First-principles data

r²SCAN+rVV10 run on bare Mo(110), C atom (in C2H5; bonded to 3 H and C, and to Mo of the surface) of the adsorbed product of the step ZnEt2 → ZnEt* + Et*, coverage 0.89 per nm² (remark: the product may have lower forms) finished: shortest bond length C-H = 1.09 Å, longest bond length C-H = 1.15 Å, bond length C-C = 1.52 Å, bond length C-Mo (to the surface) = 2.52 Å, height above the adsorbate-free surface's top heavy atom = 2.6 Å
r²SCAN+rVV10 run on hydroxylated monoclinic HfO2(-111) surface (2.3 terminal OH/nm², 2.3 bridging OH/nm²), C atom (bonded to 2 H and 2 C; one of 2 alike) of intact adsorbed butanal, surface concentration Γ = 0.76 nm⁻² (remark: a bond of the surface opens) finished: shortest bond length C-H = 1.09 Å, longest bond length C-H = 1.10 Å, bond length C-C = 1.52 Å, height above the adsorbate-free surface's top heavy atom = 2.5 Å
r²SCAN+rVV10 run on α-cristobalite SiO2(101) with 4.9 single silanols per nm², C atom (in CH3AlCl; bonded to 3 H and Al) of the adsorbed product of the step O-H* + AlMe2Cl → O-AlMeCl* + CH4, coverage 0.61 per nm² (remark: the product may have lower forms) finished: shortest bond length C-H = 1.09 Å, longest bond length C-H = 1.10 Å, bond length C-Al = 1.94 Å, height above the adsorbate-free surface's top heavy atom = 2.0 Å
r²SCAN+rVV10 run on clean Si(100)-p(2×2) surface with asymmetric dimers, C atom (bonded to 3 H and N; one of 8 alike) of intact adsorbed Ti(NMe2)4, surface concentration Γ = 0.85 nm⁻² (remark: partly dissociated, with a bond stretched by over 18%) finished: shortest bond length C-H = 1.09 Å, longest bond length C-H = 1.10 Å, bond length C-N = 1.48 Å, height above the adsorbate-free surface's top heavy atom = 1.5 Å